Calculated properties

crystal; symmetry; case; method; remark; result
anti-ThCr2Si2-type BiLa2O2; -; Sc-for-Bi substitution (Sc_Bi), substituted fraction x = 1/5; r²SCAN; -; "average bond length at the dopant site (20 nearest neighbors) 3.876 Å; atomic volume change ΔΩ/Ω0 4.893 %"
rock-salt ZrN; Fm-3m; Rh substituting for Zr, 1 in 16; PBEsol; doubtful; substitution energy E_sub 4.89 eV
Sr2Ni4SiGe; P21/m; -; PET-OMat-S (machine-learned potential); -; atomic volume 18.9 Å³ per atom
Sc6IrCo5; Cmmm; -; PBEsol; -; ΔEf -0.47 eV per atom
HfZrTa2Si2; -; (100) film, about 8 Å thick; HISS; -; calculated Eg 0.00 eV
orthorhombic intermetallic ErPt; Pnma; (100)-oriented surface, 3.5-Å-thick slab; PBEsol; -; work function φ 2.49 eV
β-LaS3Yb; -; Ba-for-La substitution (Ba_La), substituted fraction x = 1/6; r²SCAN; -; "a-axis lattice constant 3.986 Å; unit-cell edge length b 12.64 Å; cell parameter along the c axis 9.646 Å; average bond length at the dopant site (8 nearest neighbors) 3.187 Å; atomic volume change ΔΩ/Ω0 1.148 %"
trigonal intermetallic SrMgAu2Ga2; P-3m1; (10-10)-oriented surface, 3.9-Å-thick slab; r²SCAN; doubtful; electronic DOS in a window of about ±0.2 eV centered on the Fermi energy 0.601 states/eV per atom
tetragonal intermetallic Zr2NbRh; P4/mmm; (110)-oriented surface, 7.0-Å-thick slab; r²SCAN; -; work function φ 4.18 eV
tetragonal intermetallic Rh8Pd; I4/mmm; neutral Pd-on-Rh antisite defect (Pd_Rh) (next to 2 Pd and 10 Rh), 27-atom cell, Rh-rich growth conditions; PBEsol; -; ΔEf -0.05 eV
monoclinic intermetallic Ni4AuSn; C2/m; -; r²SCAN; -; "a-axis lattice constant 8.322 Å; unit-cell edge length b 3.602 Å; cell parameter along the c axis 5.528 Å; theoretical density 11.63 g/cm^3; mean distance to the closest neighbouring atom 2.577 Å; average distance from Au to its 12 nearest neighbors 2.654 Å"
orthorhombic intermetallic SrPdAuGa2; Cmme; Cu-for-Pd substitution (Cu_Pd), substituted fraction x = 1/6; PBEsol; -; electronic DOS in a window of about ±0.4 eV centered on the Fermi energy 0.474 states/eV per atom
L12 titanium trialuminide; -; (111)-oriented surface, 11.4-Å-thick slab; HSE06; doubtful: it includes the strain energy of another functional's geometry; specific surface energy 1.00 J/m2
tetragonal intermetallic Ba2Sr2RhAu; P-4m2; -; r²SCAN; -; ΔEf -0.38 eV per atom
monoclinic intermetallic Ag3In5Sn; Cm; neutral vacancy on the In sublattice (V_In) (site 2 of 5), supercell size: 27 atoms; r²SCAN; -; "average nearest-neighbor outward relaxation at the defect site -0.090 Å; greatest distance moved by any host atom 0.404 Å"
monoclinic intermetallic TiIrAu; C2/m; (100)-oriented surface, 8.7-Å-thick slab; GAM; -; work function φ 4.64 eV